compound  space group  case  theory  result
TaNbS₃Se  P3m1, no. 156  (0001) in-plane biaxial strain of +0.8%  PBE+D3(BJ)  electronic DOS in a window of about ±0.2 eV centered on the Fermi energy 0.845 states/eV per atom; strain energy 1.624 meV per atom; mean in-plane stress σ_∥ (positive = tensile) 1.825 GPa
Ni₃Ag₃Sn₂  P-4m2, no. 115  (110) biaxial strain, ε_∥ = -3%, ε_⊥ = 0  LDA  electronic DOS in a window of about ±0.2 eV centered on the Fermi energy 0.444 states/eV per atom; strain energy 29.34 meV per atom; mean in-plane stress σ_∥ (positive = tensile) -11.48 GPa
TiBiAl2O6  R32  -  SCAN  electronic DOS in a window of about ±0.2 eV centered on the Fermi energy 0.293 states/eV per atom; spin polarisation near the Fermi level 100 %; largest on-site spin moment 0.972 Bohr magnetons
cubic perovskite SrNbO₃  Pm-3m, no. 221  (001) in-plane biaxial strain of -1.5%  r2SCAN  electronic DOS in a window of about ±0.2 eV centered on the Fermi energy 0.240 states/eV per atom
WCrSiN  Pmm2, no. 25  in the WMoSiN lattice  r²SCAN+rVV10  electronic DOS in a window of about ±0.2 eV centered on the Fermi energy 0.553 states/eV per atom; average electron speed at the Fermi level 2.897 10⁵ m/s; spin polarisation near the Fermi level 22.07 %; largest on-site spin moment 2.205 Bohr magnetons
Na2InGa  F-43m  -  PBE  electronic DOS in a window of about ±0.2 eV centered on the Fermi energy 0.260 states/eV per atom; average electron speed at the Fermi level 7.210 10⁵ m/s; isotropic shear modulus μ (Hill approximation) 9.47 GPa; Hill-averaged Young's modulus 24.95 GPa; elastic modulus C11 29.95 GPa; elastic modulus C12 19.16 GPa
PtRhCu₂  R3m, no. 160  -  PBEsol  electronic DOS in a window of about ±0.2 eV centered on the Fermi energy 1.063 states/eV per atom; average electron speed at the Fermi level 3.369 10⁵ m/s
Li2PdIn  F-43m  -  LDA  electronic DOS in a window of about ±0.2 eV centered on the Fermi energy 0.368 states/eV per atom; average electron speed at the Fermi level 8.872 10⁵ m/s
YScMn₂O₆  P-3m1, no. 164  -  r2SCAN  electronic DOS in a window of about ±0.2 eV centered on the Fermi energy 0.055 states/eV per atom; spin polarisation near the Fermi level 100 %; largest on-site spin moment 3.728 Bohr magnetons
Hf₅Co₄Ni  P4/mmm, no. 123  -  PBE  electronic DOS in a window of about ±0.2 eV centered on the Fermi energy 0.876 states/eV per atom; spin polarisation near the Fermi level -4.62 %; largest on-site spin moment 0.775 Bohr magnetons
TaPtTe₄  P2/m, no. 10  -  PBE+D3(BJ)  electronic DOS in a window of about ±0.2 eV centered on the Fermi energy 0.596 states/eV per atom
Ge₃C  C2/m, no. 12  -  PBE  electronic DOS in a window of about ±0.2 eV centered on the Fermi energy 0.073 states/eV per atom
WVO₄  Cmmm, no. 65  (001) in-plane biaxial strain of +1%  r²SCAN+rVV10  electronic DOS in a window of about ±0.2 eV centered on the Fermi energy 0.530 states/eV per atom
L12 ZrIr₃  -  -  r2SCAN  electronic DOS in a window of about ±0.2 eV centered on the Fermi energy 0.640 states/eV per atom; average electron speed at the Fermi level 5.284 10⁵ m/s; isotropic shear modulus μ (Hill approximation) 164.5 GPa; Hill-averaged Young's modulus 415.1 GPa; elastic modulus C11 440.2 GPa; elastic modulus C12 216.2 GPa
Sr₂TiNbO₆  P4/mmm, no. 123  -  r2SCAN  electronic DOS in a window of about ±0.2 eV centered on the Fermi energy 0.197 states/eV per atom
BaAg₅  P6/mmm, no. 191  in the BaPt₅ lattice  r2SCAN  electronic DOS in a window of about ±0.2 eV centered on the Fermi energy 0.447 states/eV per atom